Simulation summary

Crystal & Space group & System & Method & Volume [Å³/atom] \\
\hline
MgNi$_{2}$Te$_{3}$ & No. 182 & -0.8% isotropic strain within the (0001) plane & DFT-r2SCAN & 20.8 \\
Fe3CoNi2 & C2/m & - & DFT-PBEsol & 10.8 \\
TiAgGa & No. 194 & - & DFT-PBEsol & 15.9 \\
CdHg$_{5}$Te$_{6}$ & No. 156 & - & DFT-PBEsol & 34.6 \\